1. interstitial H in amorphous In-Ga oxide (In:Ga = 2:1), 180-atom sample no. 1: DFT (r2SCAN) (remark: a learned potential made the glass; not checked against measurements; the RPA puts such levels lower in energy) transition level below conduction band (+1/-1, between each charge's most stable site, counting only the hydride at -1) -1.38 eV, transition level below conduction band (+1/-1, between each charge's most stable site) -0.96 eV
2. gaseous Mo(CO)(NO), name: carbonyl(nitrosyl)molybdenum: ωB97X-D3(BJ) (remark: a ground state's spin is unsure) zero-point energy 0.428 eV, lowest harmonic wavenumber 101 cm-1, highest harmonic wavenumber 2036 cm-1
3. Al2Y (space group Fd-3m, #227), randomly distributed substitutional Y on Al sites, c = 5.9/100 per lattice site, or 9% relative to Al sites only: DFT-PBEsol root-mean-square displacement of the atoms from their lattice sites 0.11 Å, largest principal strain against the perfect crystal at equal volume (in any cell, uncertain by up to 2 points) 0.3 %
4. cyclo[CCCH2CHCHCHCH2CH] surface species on rhodium (111): optB88-vdW//rev-vdW-DF2 (remark: the same calculation in rev-vdW-DF2 missed its lab check) formation energy (against CH4(g) and H2(g)) 7.19 eV